Cl-passivated Ge(111) slab, one Cl per top Ge atom, with 4.8 Cl per square nanometre adsorbed on it, reaction HCl(g) → Cl(surface) + 1/2 H2(g), 1.25 nm² supercell by RPBE//r²SCAN+rVV10 (remark: r2SCAN+rVV10 missed its lab check on metals; a rebuilt layer, which a real surface needn't reach) -> mean ΔE$_{rxn}$ from zero up to this coverage 0.06 eV
H-covered Ir(111) at a coverage of 11.8 H atoms/nm², starting from the clean surface, reaction 1/2 H2(g) → H(surface), 0.76 nm² supercell by r²SCAN+rVV10 (remark: this method missed its lab check) -> mean ΔE$_{rxn}$ from zero up to this coverage -0.57 eV, avg. reaction energy, initial coverage 7.9 nm⁻², final coverage as stated -0.58 eV
initially clean ZrN(100) with 4.8 nm⁻² of N replaced, each by 3 Cl, reaction N(surface) + 3/2 Cl2(g) → 3 Cl(surface) + 1/2 N2(g), 0.84 nm² supercell by RPBE//r²SCAN+rVV10 (remark: not checked against measurements; a rebuilt layer, which a real surface needn't reach) -> mean ΔE$_{rxn}$ from zero up to this coverage -3.91 eV
initially bare α-quartz SiO2(0001), closed by siloxane bridges, after replacing 0.7 O per nm² by 2 Cl each, reaction O(surface) + 2 HCl(g) → 2 Cl(surface) + H2O(g), 1.44 nm² cell by rev-vdW-DF2//r²SCAN+rVV10 (remark: not checked against measurements; a rebuilt layer, which a real surface needn't reach) -> mean ΔE$_{rxn}$ from zero up to this coverage -0.18 eV